one HF molecule on unsupported graphene containing a single-hexagon pore of six vacant sites
functional: r²SCAN+rVV10
remark: r2SCAN+rVV10 missed its lab check on the few such cases measured; the molecule can also react with the sheet
E_ads (physisorption, negative = bound): -0.240 eV